First-principles data

compound, case, method, remark, energy per atom relative to the bulk metal [eV], binding energy per atom against free atoms (positive if bound) [eV], energy to split into adsorbed clusters of 3 and 2 atoms [eV]
5-atom Re nanocluster on a bare rutile TiO2(110) support, "lowest-energy geometry found, no chemical reaction with the support", r2SCAN+rVV10, this method missed its lab check; depends on the slab's thickness, 2.77, 5.19, 3.20